| Crystal | Symmetry | Case | Theory | Remark | Fermi contact hyperfine parameter a of ¹¹⁵In [MHz] | Anisotropic ¹¹⁵In hyperfine interaction constant b (A∥ = a + 2b) [MHz] |
|---|---|---|---|---|---|---|
| bixbyite In2O3 | Ia-3 | indium monovacancy (V_In), charge +2, spin 3/2, on the In site with 6 O at a mean 2.19 Å, about C2 symmetry, nucleus: In with 6 O at 2.13 to 2.20 Å, 2.17 Å from the atom with the most spin, mean of 2 alike | r2SCAN on HSE06 geometries | a lower, rearranged state exists; the state is in doubt; the ground state is unsure; the isotropic part lacks core polarization | -45.8 | 0.33 |
| InGaZnO4 | P2/m | S on O's site, Ga and Zn ordered in rows, charge +1, spin 1/2, on the O site with 2 Ga and 2 Zn at a mean 2.03 Å, about Cs symmetry, nucleus: In with 6 O at 2.14 to 2.24 Å, 4.64 Å from the atom with the most spin, mean of 2 alike | DD-PBE0 on HSE06 geometries | this charge is never the stable one; the isotropic part lacks core polarization | -23.0 | 0.67 |